rhombohedral BiAlO3 in R3c; HSE06 hybrid DFT; computed max. energy gap near E_F 4.093 eV; computed energy gap between occupied and unoccupied states 4.093 eV
Sb₃AsS₆ in Pmc2₁, isolated sheet, 2-layer-thick film; HISS (remark: doubtful); electron affinity 4.68 eV
AuCu₄ in C2/m, neutral gold-on-copper antisite (Au(Cu)), supercell of 30 atoms, under gold-rich conditions; MACE-MPA-0 (machine-learned potential); formation energy 0.09 eV
GaGe₂Bi(1 1 0) slab in I4̄2d, d_slab = 4.2 Å; r²SCAN+SOC; surface energy per unit area 0.65 J m⁻²
WAl(1 1 0) slab in P4/nmm, d_slab = 11.5 Å; GGA-PBEsol; electron work function 4.72 eV
Sn₂GeSi in Ama2; r2SCAN meta-GGA; length of lattice vector a 4.274 Å; unit-cell parameter b 12.16 Å; unit-cell edge length c 8.627 Å
Ba₂CuO₃ in Immm, bismuth atom occupying a copper lattice site (Bi(Cu)), dopant: Bi, 11.1%; HSE06 hybrid DFT (remark: doubtful: the cells may differ in a second way, such as a distortion that only some of them made, so their differences needn't come from the stated change); mean density of states in a window of roughly ±0.4 eV centred on E_F 0.116 states/eV per atom
SrPd₂Ga₃ in P6/mmm, neutral strontium vacancy (V(Sr)), vs. pure elements, 36 atoms/cell; r2SCAN meta-GGA; formation energy 3.27 eV
AgPbBr₃ in Pm; LC-ωPBE; computed max. energy gap near E_F 8.234 eV; computed energy gap between occupied and unoccupied states 8.234 eV
A15 Cr₃Ir, titanium atom occupying an iridium lattice site (Ti(Ir)), 1 out of 8; r2SCAN meta-GGA; mean density of states in a window of roughly ±0.4 eV centred on E_F 1.202 states/eV per atom
Mn₂Ag₂AlS₆(0 1 0) slab in C2/m, d_slab = 5.1 Å; GGA-PBEsol; computed band gap 0.00 eV
UPd₂Ge₂(1 0 0) slab in I4/mmm, d_slab = 8.2 Å; r2SCAN meta-GGA (remark: not the ground state); mean density of states in a window of roughly ±0.2 eV centred on E_F 0.861 states/eV per atom; spin polarisation in the vicinity of the Fermi level 29.82 %; largest single-site spin moment (m_max) 2.829 Bohr magnetons